We ran DFT-HSE06 on tetragonal RuRh$_2$(001) (I4/mmm) (22.7 Å thick) and found that its computed band-gap energy is 0.0 eV.
We ran DFT-PBEsol on the (10-10) surface of Pt2PdTe6 (P-31m) (12.1 Å film) and found that its computed band-gap energy is 0.0 eV.
When the Cd3SSeTe(10-10) surface (P63mc) (7.5-Å-thick slab) is calculated with DFT-HSE06, the computed band-gap energy is 1.8 eV.
We ran DFT-HSE06 on orthorhombic Nb$_3$WMo$_2$ (Cmmm) and found that its computed band-gap energy is 0.0 eV.
We ran DFT-r2SCAN on Cu2GaBSe3S (Pm) and found that its computed band-gap energy is 0.0 eV.
When tetragonal Na$_5$HCl$_4$(100) (I4/mmm) (5.9 Å thick) is calculated with DFT-r2SCAN, the computed band-gap energy is 3.4 eV.
We ran DFT-PBEsol on tetragonal Co$_2$NiAg(110) (P4mm) (7.3 Å thick) and found that its computed band-gap energy is 0.0 eV.
When a (110) thin film of TiRu$_2$Ge (thickness of about 8 Å, with substitution of the outermost Ge by Sn) is calculated with DFT-HSE06, the computed band-gap energy is 0.0 eV.
When the (100) surface of TaWN (P4/nmm) (6.1 Å film) is calculated with HSE12s, the computed band-gap energy is 0.0 eV.
When a (10$\bar{1}$0) thin film of Hf$_2$Ni$_4$ZnGa (film thickness ~10 Å) is calculated with DFT-r2SCAN, the computed band-gap energy is 0.0 eV.
When hexagonal zirconium(III) nitride (P$\bar{6}$2m) is calculated with DFT-HSE06, the computed band-gap energy is 0.0 eV. As measured, ZrN (NaCl type, Fm-3m) has a band gap of 0 eV (a metal, no gap).
When orthorhombic La$_2$RhPdGe$_4$(110) (Amm2) (4.6 Å thick) is calculated with HISS, the computed band-gap energy is 0.0 eV.
When La5FeAg2 (Pbam) is calculated with HISS+SOC, the computed band-gap energy is 0.0 eV.
When orthorhombic SrCaAuAl(110) (Amm2) (10.9 Å thick) is calculated with DFT-HSE06, the computed band-gap energy is 0.0 eV.
When Sb2Sc2Se3Te3 (Cm) is calculated with HSE06+D3, the computed band-gap energy is 0.9 eV.
When rhombohedral NiI$_3$ (R$\bar{3}$) is calculated with DFT (LDA), the computed band-gap energy is 0.0 eV.